Ga2SiO5 (space group P-1); r²SCAN+rVV10; formation enthalpy: -2.5 eV/atom
CaCoCrVSe6 (space group No. 1); r2SCAN; density ρ: 5.23 g/cm³; ΔE vs. competing phases: 79 meV/atom; atomisation energy per atom: 3.97 eV/atom; N(EF): 0.27 per eV per atom
InW4O4 (space group No. 166); r2SCAN; density ρ: 10.72 g/cm³; atomisation energy per atom: 6.37 eV/atom; N(EF): 0.139 per eV per atom
ScZrO3 (space group R32), (01-15) surface; r2SCAN; E_vac − EF: 3.2 eV
YCo2NiZn2 (space group No. 65), double counting: fixed, bands: r2scan, kelvin: 600; r²SCAN+DMFT at 600 K with a fixed double counting, paramagnetic; PM-state E_gap (DMFT): 0.0 eV; maximum persistent local moment μ_loc (one Cartesian component, paramagnetic DMFT): 0.50 μB; maximum DMFT instantaneous local moment √⟨m_z²⟩: 1.42 μB
Zr2TaNb2Mn6Fe2Al2 (101) surface (space group No. 82); r2SCAN; surface energy σ: 2.2 J/m^2
Ti7Ru6Os3Sb4 (space group No. 166); r2SCAN; shear modulus of elasticity: 105 GPa; Young's modulus of elasticity: 270 GPa
ZrTa2C2 (space group No. 160); r2SCAN; density ρ: 11.67 g/cm³; ΔE vs. competing phases: 87 meV/atom; atomisation energy per atom: 8.10 eV/atom; N(EF): 0.27 per eV per atom
Pd7Pt6Cu19 (space group No. 225); r2SCAN; cell volume per atom: 13 Å^3/atom
Hf2V2C3 (space group No. 12); r2SCAN; formation enthalpy: -0.8 eV/atom
Sc2WO5 (space group No. 84); r2SCAN; density ρ: 6.30 g/cm³; ΔE vs. competing phases: 109 meV/atom; atomisation energy per atom: 6.88 eV/atom
SrBPO5 (space group No. 144); G0W0 with the Bethe-Salpeter equation (from r²SCAN); theoretical G0W0+BSE optical gap: 8.30 eV; lowest direct excitonic transition energy from G₀W₀ and the Bethe–Salpeter equation: 8.30 eV; theoretical electron–hole binding energy counted in the optical gap E_opt: 0.76 eV
SrBiCrTcO6 (space group No. 146); r2SCAN; total magnetic moment per atom: 0.0 μ_B/atom
MnFe (021) surface (space group No. 59); r2SCAN; E_vac − EF: 3.8 eV
Pb2S (space group P4/nmm); r²SCAN+rVV10; formation enthalpy: -0.2 eV/atom
ordered Sr0.5Ca0.5AgBi (21-1) surface (space group No. 11); r²SCAN+rVV10; surface energy σ: 0.7 J/m^2
CsLi3TiS4 (space group No. 11); HSEsol; theoretical minimum direct band gap: 3.47 eV; theoretical band gap in the presence of spin-orbit coupling: 3.43 eV; density ρ: 2.51 g/cm³; ΔE vs. competing phases: 26 meV/atom
Cu8NiTa10F60 (space group No. 87); r²SCAN+U; density ρ: 3.02 g/cm³; ΔE vs. competing phases: 62 meV/atom
Hf3O4H4 (space group No. 13); HSE06; theoretical band gap: 0.0 eV
NiF2 (221) surface (space group No. 60); r²SCAN+rVV10; surface energy σ: 1.0 J/m^2
double perovskite Nd2CoMnO6; r²SCAN+U (remark: 4f moments left out); total magnetic moment per atom: 0.6 μ_B/atom
Nb3Mn2FeC (space group No. 227), double counting: fixed, bands: pbesol, kelvin: 600; PBEsol+DMFT at 600 K with a fixed double counting, paramagnetic; PM-state E_gap (DMFT): 0.0 eV; mass enhancement m*/m from DFT+DMFT: 2.50; Sommerfeld parameter γ per f.u. in dynamical mean-field theory (DMFT): 67.4 mJ/(mol K²); maximum persistent local moment μ_loc (one Cartesian component, paramagnetic DMFT): 1.59 μB; maximum DMFT instantaneous local moment √⟨m_z²⟩: 2.57 μB
GdIrO3 (space group No. 62); r2SCAN; formation enthalpy: -2.2 eV/atom
AgAu5Se3 (space group No. 15); r²SCAN+rVV10; density ρ: 11.53 g/cm³; ΔE vs. competing phases: 45 meV/atom; atomisation energy per atom: 3.41 eV/atom; N(EF): 0.01 per eV per atom
Ca2Cu5Co4AuGe4O24 (space group No. 10); HSE06; theoretical band gap: 1.4 eV
MgReN3 (space group No. 9); r2SCAN; formation enthalpy: -0.3 eV/atom
CuFeF6 (space group R32); r²SCAN+U; total magnetic moment per atom: 0.0 μ_B/atom
V3Te2Se (space group No. 63); r²SCAN+rVV10; density ρ: 6.38 g/cm³; ΔE vs. competing phases: 28 meV/atom; atomisation energy per atom: 4.50 eV/atom
VRu3 (space group Pm-3m), (211) surface; r2SCAN; E_vac − EF: 4.5 eV
CuRu2OI6 (space group No. 71); r²SCAN+rVV10 (remark: the magnetic order is undecided); largest atom-resolved magnetic moment: 0.60 μB; volume magnetization μ0M: 0.00 T; spin polarization ratio at the Fermi energy (absolute value): 0.00 %; magnetic energy difference ΔE = E_other − EFM (lowest-energy other order): -2 meV per magnetic atom
ordered Mg0.5Zn0.5S (space group No. 33); a fit to the RPA's screening (on r²SCAN's bands); screening wavenumber: 1.23 Å⁻¹
ZnAl2B2ON4 (space group No. 4); r2SCAN; density ρ: 3.28 g/cm³; ΔE vs. competing phases: 111 meV/atom; atomisation energy per atom: 5.75 eV/atom